DFT results

1. AlGa4InSb6 (space group P3m1, #156), neutral vacant gallium site (site 1 of 4), 36-atom cell, chemical potentials of the pure elements: r²SCAN (remark: doubtful) formation energy 2.4 eV
2. As2CdSn (11-20) surface (space group R-3m, #166), film thickness 4.0 Å: LDA ionization potential (IP) 5.2 eV
3. BaO6SnSrTi (space group Pmm2, #25): RPBE conduction-band effective mass 0.55 m_e
4. ordered GeS0.5Se0.5, 2D slab: PBEsol lattice constant a 3.846 Å, unit-cell parameter b 4.051 Å, average nearest-neighbour interatomic distance 2.439 Å, height difference Δz between the highest and lowest atoms 2.487 Å, mean Ge–neighbor distance (3 nearest neighbors) 2.539 Å
5. ordered Ge0.75Si0.25 (space group P1, #1): PBE lattice constant a 8.046 Å, unit-cell parameter b 8.047 Å, lattice parameter c 10.62 Å
6. Mg3SSe2 (space group P3m1), (11-20) surface, 4.1 Å film: PBE0@PBE conduction band minimum below the vacuum level 2.6 eV
7. Al2CoNi (001) surface (space group P2_1, #4), film thickness 9.1 Å: vdW-DF2 theoretical electronic band gap 0.0 eV
8. C2MoSi (space group R3m, #160), indium replacing silicon, 1 out of 7: r²SCAN density of states within about 0.4 eV of the Fermi energy 0.400 states/eV per atom
9. ordered InP0.5As0.5 (11-20) surface (space group R-3m, #166), film thickness 3.9 Å: PBEsol work function 4.7 eV
10. cubic O3SrZr (space group Pm-3m, #221): PBE lattice constant a 4.165 Å, crystallographic density Dx 5.214 g/cm³, average nearest-neighbour interatomic distance 2.255 Å, mean Zr–neighbor distance (6 nearest neighbors) 2.082 Å [measured: a = 4.154 Å (cubic perovskite), density = 5.48 g/cm³ (cubic, theoretical density)]
11. GaPt (001) surface (space group P2_13, #198), film thickness 9.9 Å: PBE average nearest-neighbour interatomic distance 2.574 Å, vertical distance between the film's topmost and bottommost nuclei 8.200 Å, minimum distance between any two atoms 2.524 Å
12. C3Hf4N (space group Pm-3m, #221), neutral vacant hafnium site (next to 6 C), 32 atoms per supercell: LDA density of states within about 0.4 eV of the Fermi energy 0.252 states/eV per atom